Computed values

We ran ωB97X-D3(BJ) on gaseous GeCl2(OEt) (name: dichloro(ethoxo)germanium) and found that its Hirshfeld spin on the OEt group is 0.15.